Calculated properties

1. Tl2BiP2S7 [C2/c]: r2SCAN+rVV10 occupation n_3p per P atom 2.9, occupation n_3p per S atom 4.5, band center ε_3p − E_VBM of occupied S states -2.26 eV
2. Bi2Zn2Ba3Sb2 [C2/m]: r2SCAN+rVV10 occupation n_5p per Ba atom 6.0, occupied Ba 5p band center relative to the Fermi level -13.80 eV, occupation n_3d per Zn atom 10, occupied Zn 3d band center relative to the Fermi level -7.28 eV, occupation n_6s per Bi atom 1.9, occupied Bi 6s band center relative to the Fermi level -10.54 eV
3. InTlCl2 [Amm2]: r2SCAN+rVV10 occupation n_6s per Tl atom 1.9, band center ε_6s − E_VBM of occupied Tl states -4.50 eV, occupation n_6p per Tl atom 0.9, occupation n_5s per In atom 1.7, band center ε_5s − E_VBM of occupied In states -2.84 eV, occupation n_5p per In atom 1.0
4. PtRuScY [P4mm]: r²SCAN occupation n_4d per Y atom 2.1, occupied Y 4d band center relative to the Fermi level -2.53 eV, occupation n_3d per Sc atom 1.7, occupied Sc 3d band center relative to the Fermi level -2.46 eV, occupation n_4d per Ru atom 7.5, occupied Ru 4d band center relative to the Fermi level -1.93 eV
5. LaNi3Ga2 [P6/mmm]: r²SCAN occupation n_5d per La atom 2.4, occupied La 5d band center relative to the Fermi level -2.89 eV, occupation n_4f per La atom 0.2, occupied La 4f band center relative to the Fermi level -2.03 eV, occupation n_3d per Ni atom 8.8, occupied Ni 3d band center relative to the Fermi level -2.10 eV
6. Zr4Hf3MgN8 [R-3m]: r²SCAN occupation n_5d per Hf atom 2.3, occupied Hf 5d band center relative to the Fermi level -4.89 eV, occupation n_4d per Zr atom 2.5, occupied Zr 4d band center relative to the Fermi level -4.24 eV, occupation n_2p per N atom 4.2, occupied N 2p band center relative to the Fermi level -5.26 eV
7. Ba12RhAu6 [R-3]: r²SCAN occupation n_5p per Ba atom 6.0, occupied Ba 5p band center relative to the Fermi level -14.53 eV, occupation n_4d per Rh atom 9.1, occupied Rh 4d band center relative to the Fermi level -2.15 eV, occupation n_5d per Au atom 9.8, occupied Au 5d band center relative to the Fermi level -4.82 eV
8. Rb2InNp3O12 [C2/m]: r2SCAN+U occupation n_6d per Np atom 1.7, band center ε_6d − E_VBM of occupied Np states -3.18 eV, occupation n_5f per Np atom 3.5, band center ε_5f − E_VBM of occupied Np states -1.58 eV, occupation n_2p per O atom 4.5, band center ε_2p − E_VBM of occupied O states -2.10 eV
9. Bi4PtPd [P2_1/c]: r2SCAN+rVV10 occupation n_4d per Pd atom 9.3, occupied Pd 4d band center relative to the Fermi level -3.39 eV, occupation n_5d per Pt atom 9.0, occupied Pt 5d band center relative to the Fermi level -3.50 eV, occupation n_6s per Bi atom 1.8, occupied Bi 6s band center relative to the Fermi level -10.93 eV
10. ThCr2Si2-type BaPd2As2 [I4/mmm]: r²SCAN occupation n_5p per Ba atom 6.0, occupied Ba 5p band center relative to the Fermi level -13.26 eV, occupation n_4d per Pd atom 9.3, occupied Pd 4d band center relative to the Fermi level -3.05 eV, occupation n_4s per As atom 1.7, occupied As 4s band center relative to the Fermi level -11.17 eV
11. Al2La3O7 [I4/mmm]: r²SCAN occupation n_2p per O atom 5.0, occupied O 2p band center relative to the Fermi level -6.40 eV
12. GaIn2Mg4 [Cmcm]: r²SCAN occupation n_5s per In atom 1.5, occupied In 5s band center relative to the Fermi level -5.55 eV, occupation n_5p per In atom 3.0, occupied In 5p band center relative to the Fermi level -2.83 eV, occupation n_4s per Ga atom 1.7, occupied Ga 4s band center relative to the Fermi level -5.98 eV
13. SnGaAu2Sr [I-4m2]: r²SCAN occupation n_5d per Au atom 9.7, occupied Au 5d band center relative to the Fermi level -4.97 eV, occupation n_4s per Ga atom 1.5, occupied Ga 4s band center relative to the Fermi level -5.96 eV, occupation n_4p per Ga atom 2.4, occupied Ga 4p band center relative to the Fermi level -3.27 eV
14. Nb4VW3 [Pmmn]: r²SCAN occupation n_4d per Nb atom 4.3, occupied Nb 4d band center relative to the Fermi level -1.91 eV, occupation n_3d per V atom 3.8, occupied V 3d band center relative to the Fermi level -1.42 eV, occupation n_5d per W atom 4.9, occupied W 5d band center relative to the Fermi level -2.26 eV
15. PdPt4Zn [P-1]: r²SCAN occupation n_4d per Pd atom 9.3, occupied Pd 4d band center relative to the Fermi level -2.78 eV, occupation n_5d per Pt atom 9.0, occupied Pt 5d band center relative to the Fermi level -3.23 eV, occupation n_3d per Zn atom 10, occupied Zn 3d band center relative to the Fermi level -7.27 eV
16. MoRb3N3 [Cmcm]: r²SCAN occupation n_4p per Rb atom 6.0, band center ε_4p − E_VBM of occupied Rb states -11.28 eV, occupation n_4d per Mo atom 4.1, band center ε_4d − E_VBM of occupied Mo states -3.12 eV, occupation n_2p per N atom 4.3, band center ε_2p − E_VBM of occupied N states -1.64 eV
17. Sn2Ca5 [Cccm]: r²SCAN occupation n_5s per Sn atom 1.7, occupied Sn 5s band center relative to the Fermi level -7.09 eV, occupation n_5p per Sn atom 4.5, occupied Sn 5p band center relative to the Fermi level -1.63 eV
18. Sr5In9 [R-3m]: r²SCAN occupation n_5s per In atom 1.3, occupied In 5s band center relative to the Fermi level -5.36 eV, occupation n_5p per In atom 2.5, occupied In 5p band center relative to the Fermi level -2.43 eV
19. Ni13Sc4C4 [Cmmm]: r²SCAN occupation n_3d per Sc atom 1.8, occupied Sc 3d band center relative to the Fermi level -2.51 eV, occupation n_3d per Ni atom 8.8, occupied Ni 3d band center relative to the Fermi level -2.25 eV, occupation n_2p per C atom 3.5, occupied C 2p band center relative to the Fermi level -5.84 eV
20. Ir2Zr7Te2 [Imm2]: r²SCAN occupation n_4d per Zr atom 3.1, occupied Zr 4d band center relative to the Fermi level -2.13 eV, occupation n_5d per Ir atom 7.8, occupied Ir 5d band center relative to the Fermi level -3.49 eV, occupation n_5s per Te atom 1.6, occupied Te 5s band center relative to the Fermi level -12.90 eV
21. Sc4Co7Si6 [Im-3m]: r²SCAN occupation n_3d per Sc atom 2.0, occupied Sc 3d band center relative to the Fermi level -2.43 eV, occupation n_3d per Co atom 8.0, occupied Co 3d band center relative to the Fermi level -1.72 eV, occupation n_3p per Si atom 3.1, occupied Si 3p band center relative to the Fermi level -3.40 eV
22. Ga2Na7P5 [P2_1/m]: r²SCAN occupation n_4s per Ga atom 1.0, band center ε_4s − E_VBM of occupied Ga states -7.27 eV, occupation n_4p per Ga atom 2.0, occupation n_3p per P atom 4.2, band center ε_3p − E_VBM of occupied P states -2.32 eV
23. AgRhLa2C [P4/mmm]: r²SCAN occupation n_5d per La atom 2.1, occupied La 5d band center relative to the Fermi level -2.27 eV, occupation n_4f per La atom 0.2, occupied La 4f band center relative to the Fermi level -2.06 eV, occupation n_4d per Rh atom 8.0, occupied Rh 4d band center relative to the Fermi level -2.94 eV
24. InErBa2S5 [Cmc2_1]: r2SCAN+rVV10 occupation n_3p per S atom 5.0, band center ε_3p − E_VBM of occupied S states -1.52 eV